Computed values

| Formula | Space group | Case | Theory | Remark | Result | lab value |
|---|---|---|---|---|---|---|
| BaMnCoAs$_{2}$ | I$\bar{4}$m2, tetragonal | - | SevenNet-0 (machine-learned potential) | - | formation energy -0.62 eV per atom | - |
| Cr$_{2}$S$_{2}$O$_{9}$ | Fdd2, orthorhombic | - | DFT (r2SCAN) | - | net magnetic moment 0.15 μB per atom | - |
| Ti$_{2}$Sn$_{3}$S$_{10}$ | C2/m, monoclinic | - | rev-vdW-DF2 | - | volume 21.8 Å³ per atom | - |
| Mo$_{2}$Zr$_{2}$Se$_{3}$Te$_{5}$ | - | ultrathin sheet | DFT (PBEsol) | - | density of states within about 0.2 eV of the Fermi level 0.680 states/eV per atom | - |
| La$_{4}$N$_{2}$O$_{3}$ | P$\bar{6}$m2, hexagonal | pressure: 3 GPa | revPBE | doubtful: the gap is so narrow that the bands may be crossed or inverted | calculated smallest direct gap 0.128 eV | - |
| Na2PbSnO4 | P-6m2 | - | DFT (PBEsol) | - | calculated band gap 0.00 eV | - |
| TiMoCo2 | Fm-3m | - | PET-OMat-S (machine-learned potential) | without LO-TO splitting | highest zone-center phonon frequency 232 cm⁻¹ | - |
| Fe$_{3}$AlB | Pm$\bar{3}$m, cubic | - | DFT (PBE) | - | density 6.133 g/cm³; mean distance to the nearest neighbour 2.066 Å; lattice constant a 3.817 Å; mean distance from the Fe site to its 2 nearest neighbours 1.908 Å | - |
| Ga2PAs | R3m | on the lattice of In2PAs | GFN1-xTB (tight binding) | - | lowest optical phonon at the zone centre (negative if imaginary) 65.95 cm⁻¹ | - |
| PdNiAl$_{4}$ | P4/mmm, tetragonal | - | PET-OMat-S (machine-learned potential) | - | lowest optical phonon at the zone centre (negative if imaginary) 101.2 cm⁻¹ | - |
| Sr$_{2}$ZnS$_{3}$ | Pnma, orthorhombic | (001) biaxial strain, ε = +2.4% | HSE06@PBE | - | calculated smallest direct gap 3.344 eV | - |
| LiAg$_{7}$ | Fm$\bar{3}$m, cubic | uniaxially strained by -0.8% along [110] | DFT (LDA) | - | density of states within about 0.2 eV of the Fermi level 0.274 states/eV per atom; energy relative to the unstrained cell 0.454 meV/atom; uniaxial stress, positive in tension -1.000 GPa | - |
| silicon carbide (SiC) | P$\bar{6}$m2, hexagonal | relaxed from P$\bar{6}$m2 | GFN1-xTB (tight binding) | - | elastic constant C33 17.44 GPa; elastic constant C44 0.52 GPa; Poisson's ratio (Hill average) 0.308 | SiC (phase not stated): Poisson's ratio 0.19 (ceramic, sintered) |
| Si$_{2}$CGe | P$\bar{4}$m2, tetragonal | - | DFT (PBEsol) | - | lattice constant a 3.485 Å; lattice constant c 9.952 Å; density 3.868 g/cm³; mean distance to the nearest neighbour 2.108 Å | - |
| ZnHgSSe | R3m, rhombohedral | - | PBE+D3 | - | calculated band gap 0.27 eV | - |
| PbGeO$_{2}$ | P4/nmm, tetragonal | - | WC | - | mean electron effective mass 0.32 electron masses | - |
| CuSnO$_{2}$ | - | ultrathin sheet, +0.8% in-plane uniaxial strain perpendicular to the shortest lattice vector | DFT (PBEsol) | doubtful | work function 5.32 eV | - |
| Ta$_{2}$CSi | R$\bar{3}$m, rhombohedral | - | optB86b-vdW | - | calculated band gap 0.00 eV | - |
| AlBNP | P-6m2 | -1% biaxial strain in the (0001) plane | AM05 | doubtful: the gap is so narrow that the bands may be crossed or inverted | calculated smallest direct gap 0.419 eV | - |
| Au$_{2}$ZnSiH$_{8}$ | P3m1, trigonal | - | DFT (r2SCAN) | doubtful | density of states within about 0.4 eV of the Fermi level 0.130 states/eV per atom | - |
| zinc-blende SiGe | - | - | DFT (r2SCAN) | - | volume 21.4 Å³ per atom | - |
| Ag2Cu3NiSn2 | Amm2 | -2% biaxial strain in the (001) plane | DFT (PBEsol) | doubtful | energy relative to the unstrained cell 6.052 meV/atom | - |
| LiPbGe | P6$_{3}$/mmc, hexagonal | - | DFT (r2SCAN) | - | lowest optical phonon at the zone centre (negative if imaginary) 25.68 cm⁻¹ | - |
| wurtzite cadmium telluride | P6$_{3}$mc, hexagonal | under uniaxial strain of +1% in the [1$\bar{1}$00] direction, other dimensions fixed | DFT (PBEsol) | - | mean electron effective mass 0.06 electron masses | unstrained CdTe (F-43m): electron mass 0.0963 m_e (polaron mass, at resonance energy 1.28 meV, cyclotron resonance) |